Calculations on an O atom (neighbours Ga at 1.89 Å (which has 4 O), Ga at 1.95 Å (4 O), Ga at 2.11 Å (4 O), In at 2.38 Å (6 O); 2.81 Å from the defect) at an O vacancy (charge +1; the missing O was bonded to 2 In and 1 Ga; nearest metals Ga at 1.9 Å, In at 2.7 Å, Ga at 3.0 Å, Ga at 3.2 Å and In at 3.2 Å) in amorphous InGaO_x (In/Ga = 1/2) with HSE06 on r²SCAN geometries (remark: a learned potential made the glass; it may ionize in a larger cell; this form is never the stable one in HSE06) yield a l = 0 component of the spin population in the atom's PAW augmentation sphere of 0.010 electrons and a p-projected spin density integrated over the atomic PAW sphere of 0.054 electrons.